First-principles data

Formula; Symmetry; Case; Theory; Remark; Result
PZT 50/50 (Pb₂ZrTiO₆); R3m, rhombohedral; calcium atom occupying a titanium lattice site; hybrid DFT (HSE06); this charge state isn't settled; "Ca–O nearest-neighbour bond length for charge +2 2.17 Å; off-center distance of the Ca dopant, charge state +2 0.09 Å; Ca–O nearest-neighbour bond length for charge -2 2.18 Å; off-center distance of the Ca dopant, charge state -2 0.02 Å"
LiNbO3-type lithium tantalate; -; calcium atom occupying a lithium lattice site; DD-RSH-CAM; this charge state isn't settled; "Ca–O nearest-neighbour bond length for charge +1 2.18 Å; off-center distance of the Ca dopant, charge state +1 0.28 Å; Ca–O nearest-neighbour bond length for charge 0 2.19 Å; off-center distance of the Ca dopant, charge state 0 0.22 Å"